| formula | space group | theory | result |
|---|---|---|---|
| Bi25VO40 | C2 | r2SCAN meta-GGA | depth of the electron polaron state below the conduction band minimum 1.16 eV; self-trapping energy EST for electrons 0.35 eV; energy level below the CBM of an electron self-trapped on V 1.16 eV |
| Li6Er(BO3)3 | P21/c | r2SCAN meta-GGA | depth of the electron polaron state below the conduction band minimum 3.54 eV; self-trapping energy EST for electrons 0.86 eV |
| Ba3SeO6 | R-3 | r2SCAN meta-GGA | depth of the electron polaron state below the conduction band minimum 2.24 eV; self-trapping energy EST for electrons 0.84 eV |
| TeSO4 | Cc | r2SCAN meta-GGA | depth of the electron polaron state below the conduction band minimum 2.87 eV; self-trapping energy EST for electrons 0.91 eV; small electron polaron binding energy on a metal or metalloid site 0.91 eV |